DFT results

Q: What does r2SCAN give for Ti6Nb5Pt (Immm)?
A: The resistivity times mean free path along worst axis is 11.3 ×10⁻¹⁶ Ω m².

Q: What does r2SCAN give for Ca₂Ga₂Al (C2/m, no. 12)?
A: The resistivity times mean free path along worst axis is 49.5 ×10⁻¹⁶ Ω m².

Task: estimate the r2SCAN result for LaPd₇Cu₅ (Imm2, no. 44).
Answer: resistivity times mean free path along worst axis 23.4 ×10⁻¹⁶ Ω m²

Task: estimate the r2SCAN result for Ba₂AuAl₆Si₄ (R-3m, no. 166).
Answer: resistivity times mean free path along worst axis 106 ×10⁻¹⁶ Ω m²

Q: What does r2SCAN give for Co6NiRh (P-6m2)?
A: The resistivity times mean free path along worst axis is 10.9 ×10⁻¹⁶ Ω m² and the spin polarisation of current is 56 %.

Task: estimate the r2SCAN result for MgNi₂Ga (P4/mmm, no. 123).
Answer: resistivity times mean free path along worst axis 8.50 ×10⁻¹⁶ Ω m²

Task: estimate the r2SCAN result for HfV₂ (I4₁22, no. 98).
Answer: resistivity times mean free path along worst axis 44.8 ×10⁻¹⁶ Ω m²

Task: estimate the r2SCAN result for Sr₃SbO₆ (R-3, no. 148).
Answer: resistivity times mean free path along worst axis 63.4 ×10⁻¹⁶ Ω m² and spin polarisation of current -100 %